Computed values

compound; case; functional; shortest distance from the molecule's C to the surface's Co [Å]; shortest distance from the molecule's Mo to the surface's Co [Å]; shortest distance from the molecule's O to the surface's Co [Å]; elongation of the molecule's most stretched Mo-C bond on adsorption [%]; net Bader charge of the adsorbed molecule [e]
clean (0001) surface of cobalt; tricarbonyl(cycloheptatriene)molybdenum adsorbed, simulation cell cross-section 0.84 nm²; r²SCAN+rVV10; 1.83; 2.62; 2.08; 11; -1.56